According to PBEsol, HfZrLi2 [P4mm] has a formation energy of 0.1 eV per atom.
According to SevenNet-l3i5 (machine-learned potential), Ni5Ge [Cmmm] (remark: without LO-TO splitting) has a highest zone-center phonon frequency of 271 cm⁻¹.